compound & method & remark & result \\
\hline
film of V$_{2}$AlC(10-10) (P6$_{3}$/mmc) on CaGa$_{2}$As$_{2}$(11-20) (R-3m) & r²SCAN+rVV10 with HSE06 band edges & this method failed a lab check: a barrier's change between two metals on one substrate & electron barrier 0.882 eV; hole barrier -0.479 eV \\
Sb(0001) on HfO2(101) (tetragonal zirconia structure) & r²SCAN+rVV10 with HSE06 band edges & - & electron barrier 2.62 eV \\
Er/GaSb(100) stack & r²SCAN with HSE06 band edges & this method failed a lab check: a barrier's change between two contacts on one III–V crystal; this method failed a lab check: a barrier's change between two nitrides or other such compounds on Si or Ge; 4f levels left out & electron barrier 0.0991 eV; hole barrier 0.438 eV \\
film of ZrSi$_{2}$(010) (Cmcm) on ZnO(10-10) (P6$_{3}$mc) & r²SCAN+rVV10 with HSE06 band edges & this method failed a lab check: a barrier's change between two metals on one substrate & electron barrier -0.165 eV; hole barrier 2.69 eV \\
film of Sb$_{2}$Te(0001) (P-3m1) on SmSF(001) (P4/nmm) & r²SCAN+rVV10 with HSE06 band edges & this method failed a lab check: a barrier's change between two metals on one substrate; 4f levels left out & electron barrier 0.0823 eV; hole barrier 1.96 eV \\
Cmcm YSi(111) on R-3m Sr3V2O8(01-15) & r²SCAN+rVV10 with HSE06 band edges & this method failed a lab check: a barrier's change between two metals on one substrate & electron barrier 0.520 eV; hole barrier 4.71 eV \\
ZrSiS/ML PdSe$_{2}$ contact & r²SCAN+rVV10 with HSE06 band edges & this method failed a lab check: a barrier's change between two contacts, against spectra & electron barrier 1.10 eV; hole barrier 1.15 eV \\
Fm-3m LaTe(100) on Fm-3m PbF2(110) & r²SCAN+rVV10 with HSE06 band edges & this method failed a lab check: a barrier's change between two metals on one substrate & electron barrier 1.54 eV; hole barrier 3.88 eV \\